Calculated properties

AuCuInY(110) slab (F-43m, No. 216), 7.1 Å thick layer by r2SCAN+SOC -> near-Fermi-level density of states (DOS, window half-width ≈ 0.2 eV) 0.517 states/eV per atom
Sc2HfIn3 (P4/mmm), (101) surface, 6.1 Å film by r²SCAN -> near-Fermi-level density of states (DOS, window half-width ≈ 0.2 eV) 0.846 states/eV per atom
Ba2Au5Ga (I4mm), (100) surface, 9.8 Å film by GGA-PBEsol -> near-Fermi-level density of states (DOS, window half-width ≈ 0.2 eV) 0.434 states/eV per atom
CoHf5Ru4(101) slab (P4/mmm, No. 123), 9.4 Å thick layer by HSE -> near-Fermi-level density of states (DOS, window half-width ≈ 0.2 eV) 0.233 states/eV per atom
ThPt2B2C (I4/mmm), (100) surface, 3.8 Å film by GGA-PBEsol -> near-Fermi-level density of states (DOS, window half-width ≈ 0.2 eV) 0.488 states/eV per atom
Fe3NiPt2(100) slab (C2/m, No. 12), 12.8 Å thick layer by HSE12s -> near-Fermi-level density of states (DOS, window half-width ≈ 0.2 eV) 0.320 states/eV per atom, degree of spin polarisation around E_F -27.26 %, maximum atom-resolved spin moment 3.600 μ_B
Nb2PdS2Se4 (C2/m, No. 12), 2D form, 2 ML by r2SCAN+rVV10 -> near-Fermi-level density of states (DOS, window half-width ≈ 0.2 eV) 0.156 states/eV per atom
CaGaScZn(110) slab (F-43m, No. 216), 7.3 Å thick layer by GGA-PBEsol -> near-Fermi-level density of states (DOS, window half-width ≈ 0.2 eV) 0.646 states/eV per atom
ScMoC2, (11-20) film, about 8 Å thick (on the ordered crystal's own axes), with Hf for the outermost Sc by TM -> near-Fermi-level density of states (DOS, window half-width ≈ 0.2 eV) 0.541 states/eV per atom, degree of spin polarisation around E_F 1.77 %, maximum atom-resolved spin moment 0.401 μ_B
Al2Ta3(100) slab (P4/mbm, No. 127), 10.4 Å thick layer by GGA-PBEsol -> near-Fermi-level density of states (DOS, window half-width ≈ 0.2 eV) 0.717 states/eV per atom
Hf3N5Ti2 (I4/mmm, No. 139) by HSE -> near-Fermi-level density of states (DOS, window half-width ≈ 0.2 eV) 0.330 states/eV per atom
AgCu9(110) slab (Pmmm, No. 47), 8.3 Å thick layer by GGA-PBEsol (remark: doubtful) -> near-Fermi-level density of states (DOS, window half-width ≈ 0.2 eV) 0.377 states/eV per atom
LaCo2AsN (Cmcm), (100) surface, 3.7 Å film by r²SCAN -> near-Fermi-level density of states (DOS, window half-width ≈ 0.2 eV) 0.603 states/eV per atom, degree of spin polarisation around E_F 9.64 %, maximum atom-resolved spin moment 1.116 μ_B
GaSi2Y2 (Immm, No. 71) by SCAN+rVV10 -> near-Fermi-level density of states (DOS, window half-width ≈ 0.2 eV) 0.448 states/eV per atom
MgZrAl (P-62m) by r2SCAN+rVV10 -> near-Fermi-level density of states (DOS, window half-width ≈ 0.2 eV) 0.487 states/eV per atom
CoMn3Si2V2 (R3m, No. 160) by r²SCAN -> near-Fermi-level density of states (DOS, window half-width ≈ 0.2 eV) 0.164 states/eV per atom
Al2NiPt, (110)-oriented film, approx. thickness 8 Å, Ga instead of the outermost Al by r²SCAN (remark: doubtful) -> near-Fermi-level density of states (DOS, window half-width ≈ 0.2 eV) 0.471 states/eV per atom
Ta4RhCo (P4/mcc), (101) surface, 5.8 Å film by HSE -> near-Fermi-level density of states (DOS, window half-width ≈ 0.2 eV) 0.648 states/eV per atom
NbPtSi (Pnma), (110) surface, 4.9 Å film by r²SCAN -> near-Fermi-level density of states (DOS, window half-width ≈ 0.2 eV) 0.537 states/eV per atom
HfSi2TaW2(110) slab (Fmm2, No. 42), 6.5 Å thick layer by HSE -> near-Fermi-level density of states (DOS, window half-width ≈ 0.2 eV) 0.421 states/eV per atom
CNTa4(010) slab (C2/m, No. 12), 6.2 Å thick layer by HISS -> near-Fermi-level density of states (DOS, window half-width ≈ 0.2 eV) 0.545 states/eV per atom
CaGa2PdPt(100) slab (P4/nmm, No. 129), 4.1 Å thick layer by v2-sregTM -> near-Fermi-level density of states (DOS, window half-width ≈ 0.2 eV) 0.461 states/eV per atom
Co5Hf4Y(101) slab (P4/mmm, No. 123), 9.2 Å thick layer by HSE -> near-Fermi-level density of states (DOS, window half-width ≈ 0.2 eV) 0.323 states/eV per atom, degree of spin polarisation around E_F 31.04 %, maximum atom-resolved spin moment 1.694 μ_B
Au5Bi4Cu, (110)-oriented film, approx. thickness 12 Å, Sb instead of the outermost Bi by r²SCAN -> near-Fermi-level density of states (DOS, window half-width ≈ 0.2 eV) 0.478 states/eV per atom